| compound | case | functional | remark | result |
|---|---|---|---|---|
| a-InGaZnO$_{4}$ at a low density of 4.75 g/cm³ | O atom (bonded to 1 In and 3 Zn; 3.71 Å from the defect) at interstitial H (charge +1; as a hydroxyl; nearest metals In at 2.6 Å, In at 2.6 Å, Zn at 2.8 Å, In at 2.8 Å and Zn at 3.0 Å) | DFT (r2SCAN) | not checked against measurements; a learned potential made the glass; without the cell's charged background, about 0.2 eV higher per unit of positive charge; with the core hole its sign may differ | initial-state O 1s core-level binding energy shift relative to the O average in the defect-free film -0.14 eV; O 1s binding energy shift without final-state effects, relative to the same atom in the absence of the defect 0.05 eV |
| alpha-quartz SiO$_{2}$ | hafnium substitutional on silicon neighboring a vacancy on the oxygen sublattice, spin-polarized, total moment 1 μB at charge state +1 and 0 μB at charge state 0 | DD-r2SCAN | one charge is never the lowest (negative U); such barriers missed their lab check, and real ones can be far lower | ΔE$_{b}$ for hole capture, q = 0 (classical, from potential energy curves along the configuration coordinate) 1.65 eV; ΔE$_{b}$ for h⁺ capture (Marcus), initial charge state 0 1.09 eV |
| monoclinic HfO$_{2}$ | ruthenium substitutional on hafnium, spin-polarized, total moment 2 μB at charge state +2 and 3 μB at charge state +1 | DD-r2SCAN | - | mass-weighted displacement ΔQ between charge states +2 and +1 4.15 amu^½ Å; largest atomic displacement between the +2 and +1 charge states 0.42 angstrom |